Simulation summary

## perovskite neodymium scandate
r2SCANh results
electronic permittivity: 4.31